Calculated properties

| crystal | space group | system | theory | remark | result |
|---|---|---|---|---|---|
| Al atom dissolved interstitially in amorphous Ge2As3Se5 | - | average of the lowest-energy sites of the cells | HSE06 on r²SCAN geometries | not checked against measurements; a learned potential made the glass; the guest binds to a flaw of the glass in some cells; a charge between them is left out, as it didn't stay on the guest | ε(3+/+) − Ev 0.08 eV |
| Ni atom dissolved interstitially in amorphous Si2N2O | - | average of the lowest-energy sites of the cells | PBEsol on r²SCAN geometries | not checked against measurements; a learned potential made the glass; the guest binds to a flaw of the glass in some cells; inside a band | ε(2+/+) − Ev -0.24 eV |
| ordered Hf0.5Zr0.5O2 | P21, No. 4 | Se atom occupying an O lattice site, chemically ordered alloy, host site 2a with 2 Zr/1 Hf/1 O coordination, d_avg = 2.21 Å | G0W0 from r²SCAN + r²SCAN relaxation energies | the host's gap may be too narrow; not converged with the cell's size; not checked against measurements | ε(2+/0) − Ev 2.10 eV |
| cubic La2O3 | Ia-3, No. 206 | Sb atom occupying a La lattice site, Wyckoff 8a site, 6-fold coordinated by O, mean neighbour distance 2.45 Å | r²SCAN with HSE06 band edges | r2SCAN misplaces the host's 4f levels; the host's gap may be too narrow | ε(2+/0) − Ev 2.74 eV; Ec − ε(2+/0) 2.18 eV; ε(0/2−) − Ev 3.89 eV; Ec − ε(0/2−) 1.04 eV |
| MgO | Fm-3m, No. 225 | Mg vacancy, total magnetic moment 4 μB for q = +2 and 3 μB for q = +1 | DFT-HSE06 | the spin is unsure | ε(2+/+) − Ev 0.04 eV; Ec − ε(2+/+) 6.50 eV |
| zinc blende Si0.5Ge0.5 | - | Ge vacancy next to the O interstitial, ordered-alloy cell, N↑ − N↓ equivalent to 1 μB with defect charge -1 and 0 μB with defect charge -2 | DD-r²SCAN | the same atoms are lower as another defect | ε(−/2−) − Ev 0.83 eV; Ec − ε(−/2−) 0.27 eV |
| zinc-blende ZnS | F-43m | Co on Zn's site, net spin 3 μB at charge 0 and 2 μB at charge -1 | DFT-HSE06 | - | acceptor ionization energy (0/−) 3.02 eV; Ec − ε(0/−) 0.35 eV |
| InAl3P4 | P-43m | Hf on In's site, an ordered alloy | r²SCAN with HSE06 band edges + a polaron self-interaction correction | spin-orbit coupling matters here, and is left out; less sure for a partly filled d or f shell; the host's gap may be too narrow; this method missed its lab check | ε(+/0) − Ev 1.89 eV; donor ionization energy (+/0) 0.52 eV |
| ZnTe | F-43m, No. 216 | Ni atom occupying a Zn lattice site, total magnetic moment 2 μB for q = 0 and 1 μB for q = -1 | DFT-HSE06 | - | acceptor ionization energy (0/−) 1.01 eV; Ec − ε(0/−) 1.24 eV |
| MgZn3Se4 | P-43m | P on Zn's site, an ordered alloy | G0W0 from r²SCAN + r²SCAN relaxation energies | an unsure finite-size correction; a charge may not be stable; the host's gap may be too narrow; not converged with the cell's size; not checked against measurements | ε(3+/2+) − Ev 0.65 eV |
| α-Bi2Te3 | - | B atom occupying a Te lattice site, 6c site, 3 Bi and 2 Te neighbors at an average distance of 3.36 Å | DD-RSH-CAM | spin-orbit coupling matters here, and is left out; a charge may not be stable; an unsure finite-size correction; this method missed its lab check | ε(5+/4+) − Ev 0.26 eV; Ec − ε(5+/4+) 0.43 eV |
| wurtzite GaN | - | Fe atom occupying a Ga lattice site next to a N interstitial, net magnetization 3 μB (q = +1), 4 μB (q = 0), metastable geometry for q = +1 | HISS | may be a broken-symmetry spin state; this method missed its lab check | ε(+/0) − Ev 1.97 eV; donor ionization energy (+/0) 2.08 eV |
| InGaZnO4 | P2/m | Sn on In's site next to interstitial O, with its cations ordered, on the In site with 6 O neighbours at a mean 2.19 Å, net spin 1 μB at charge 0 and 0 μB at charge -1 | DFT-HSE06 | one charge is never the lowest (negative U); it has rearranged away from the named sites; the pair isn't bound at some charges | acceptor ionization energy (0/−) 2.15 eV; Ec − ε(0/−) 0.87 eV |
| rhombohedral BaTiO3 | R3m | Mg on Ti's site | DFT-HSE06 | the host's gap is unsure | ε(0/2−) − Ev 0.90 eV; Ec − ε(0/2−) 3.26 eV |
| an adatom of Cl on free-standing monolayer GeSe (puckered) | - | - | r²SCAN+rVV10 | one charge is never the lowest in HSE06 (negative U); such values missed their lab check | ε(+/0) − Ev 0.39 eV; donor ionization energy (+/0) 1.22 eV; (+1/0) transition level referenced to vacuum -4.60 eV; acceptor ionization energy (0/−) 0.52 eV; Ec − ε(0/−) 1.09 eV; (0/-1) transition level referenced to vacuum -4.47 eV |
| galena (PbS) | Fm-3m | Sn on S's site | r²SCAN+rVV10 with HSE06 band edges | spin-orbit coupling matters here, and is left out; this method missed its lab check | ε(4+/0) − Ev 0.32 eV; Ec − ε(4+/0) 0.48 eV |
| Aurivillius-phase Ta2Bi2SrO9 | Cmc21, No. 36 | Na atom occupying a Bi lattice site | DFT-HSE06 | the host's gap is unsure | ε(3+/+) − Ev 1.13 eV; Ec − ε(3+/+) 2.62 eV |
| alpha-Ga2O3 | - | Sr atom occupying a Ga lattice site | DD-RSH-CAM | the carriers may be the host's own; a charge may not be stable; the host's gap may be too wide; this method missed its lab check | ε(3+/+) − Ev 1.58 eV; Ec − ε(3+/+) 4.32 eV |
| BN | F-43m | Br on N's site | G0W0 from r²SCAN + r²SCAN relaxation energies | the host's gap may be too narrow; not converged with the cell's size; not checked against measurements | ε(+/0) − Ev 5.48 eV |
| Ta adsorbed on free-standing single-layer 2H-WS2 | - | - | dielectric-dependent range-separated hybrid r²SCAN | a charge is only barely stable; such values missed their lab check | ε(2+/+) − Ev 0.00 eV; Ec − ε(2+/+) 2.93 eV; (+2/+1) transition level referenced to vacuum -6.43 eV |
| Ga7AlAs8 | F-43m | interstitial Ru, an ordered alloy | r²SCAN with HSE06 band edges | a lower state may be missing; spin-orbit coupling matters here, and is left out; less sure for a partly filled d or f shell | ε(+/0) − Ev 0.62 eV; donor ionization energy (+/0) 0.87 eV |
| zinc blende BP | F-43m, No. 216 | Pt atom occupying a B lattice site | r²SCAN with HSE06 band edges | spin-orbit coupling matters here, and is left out; less sure for a partly filled d or f shell | ε(+/0) − Ev 0.88 eV; donor ionization energy (+/0) 1.08 eV; acceptor ionization energy (0/−) 1.69 eV; Ec − ε(0/−) 0.27 eV |
| alpha-quartz GeO2 | P3121, No. 152 | Co atom occupying a Ge lattice site | r²SCAN with HSE06 band edges | less sure for a partly filled d or f shell; a charge may not be stable; the host's gap may be too narrow; this method missed its lab check | ε(−/2−) − Ev 5.35 eV; Ec − ε(−/2−) 0.14 eV |
| WO3 | P21/c, No. 14 | Rh atom occupying a W lattice site | r²SCAN with HSE06 band edges | less sure for a partly filled d or f shell; a charge may not be stable; the host's gap is unsure | ε(−/2−) − Ev 1.89 eV; Ec − ε(−/2−) 1.22 eV; ε(2−/3−) − Ev 1.93 eV; Ec − ε(2−/3−) 1.18 eV |
| 2H-MoSe2 | - | Be atom occupying a Mo lattice site | r²SCAN+rVV10 with HSE06 band edges | - | acceptor ionization energy (0/−) 0.28 eV; Ec − ε(0/−) 1.11 eV; ε(−/2−) − Ev 1.02 eV; Ec − ε(−/2−) 0.37 eV |
| 2H-MoTe2 | P63/mmc, No. 194 | I atom occupying a Te lattice site | r²SCAN+rVV10 with HSE06 band edges | this method missed its lab check | ε(+/0) − Ev 1.01 eV; donor ionization energy (+/0) 0.18 eV |
| ordered AlSb0.125As0.875 | F-43m, No. 216 | Na interstitial, ordered alloy | r²SCAN with HSE06 band edges + a hydrogenic model with r²SCAN's band mass | a lower state may be missing | ε(+/0) − Ev 1.62 eV; donor ionization energy (+/0) 0.03 eV |
| alpha-Al2O3 | R-3c | Na on Al's site, net spin 2 μB at charge 0 and 1 μB at charge -1 | HISS | this method missed its lab check | acceptor ionization energy (0/−) 1.62 eV; Ec − ε(0/−) 7.82 eV |
| Al2SbAs | P-4m2 | H on Sb's site, an ordered alloy | r²SCAN+rVV10 with HSE06 band edges | a charge may not be stable; spin-orbit coupling matters here, and is left out | ε(2+/0) − Ev 0.23 eV; Ec − ε(2+/0) 1.10 eV |
| beta-Si3N4 | P63/m, No. 176 | Mg atom occupying a Si lattice site next to Si on the N site, nitrogen site having 3 silicon neighbours, mean distance 1.73 Å, excess of spin-up over spin-down worth 1 μB at charge +2 and 0 μB at charge +1, charge +2 relaxed to a metastable form | DD-r²SCAN | - | ε(2+/+) − Ev 2.14 eV; Ec − ε(2+/+) 4.81 eV |
| 4H-SiC | P63mc, No. 186 | P atom occupying a C lattice site next to a C interstitial, at the h site of C, total magnetic moment 1 μ_B for q = 0 and 0 μ_B for q = -1 | HISS | this method missed its lab check | acceptor ionization energy (0/−) 2.68 eV; Ec − ε(0/−) 1.00 eV |
| ordered Mg0.125Zn0.875Se | F-43m, No. 216 | Ta interstitial, ordered alloy | r²SCAN with HSE06 band edges | a lower state may be missing; spin-orbit coupling matters here, and is left out; less sure for a partly filled d or f shell; a charge may not be stable; an unsure finite-size correction; the host's gap may be too narrow | ε(5+/3+) − Ev 0.04 eV; Ec − ε(5+/3+) 2.45 eV |